DFT results

Al6BeCo2O12 (R-3m) by r2SCAN+U, with HSE06's ε∞ => frequency of the highest optical mode at the Γ point (LO–TO splitting included) 985 1/cm
Bi2O5Sr2 (Pnma) by r2SCAN+rVV10 => weighted surface energy of the Wulff shape 0.52 J/m², fractional area of the dominant set of symmetry-equivalent faces on the Wulff polyhedron 46 %, equilibrium crystal shape (ECS) flatness 1.85, crystal elongation from the Wulff construction 1.25, Wulff shape sphericity Ψ 0.84, formation energy at a particle size of 5 nm -2.090 eV/atom
La6O12Ta (R-3) by r2SCAN => density 6.56 g cm⁻³, signed distance to the hull of all other phases (positive above) 50 meV/atom, atomisation energy per atom 6.98 eV/atom, electronic density of states at the Fermi level N(EF) 0.52 per eV per atom
BeSe4Zn3 (I-42m), As_{Se} center by the study of a defect (r2SCAN+rVV10, against HSE06's band edges, with one trapped carrier's self-interaction removed) => mid-gap defect formation energy in the most favourable chemical-potential limit 0.34 eV